Computed values

r2SCAN run on monoclinic Pd2Ag5 (C2/m, monoclinic) finished: main component Vzz of the EFG tensor at Pd = -0.55 ×10²¹ V/m², ηQ(Pd) = 0.83, Pd NQCC (absolute value) = 8.81 MHz, Pd NQR frequency ν_NQR (highest line) = 2.40 MHz
r2SCAN run on hexagonal Y10RhAl3 (P63/mmc, hexagonal) finished: main component Vzz of the EFG tensor at Rh = 15.5 ×10²¹ V/m², ηQ(Rh) = 0.00, main component Vzz of the EFG tensor at Al = -1.42 ×10²¹ V/m², ηQ(Al) = 0.64, Al NQCC (absolute value) = 5.04 MHz, Al NQR frequency ν_NQR (highest line) = 1.41 MHz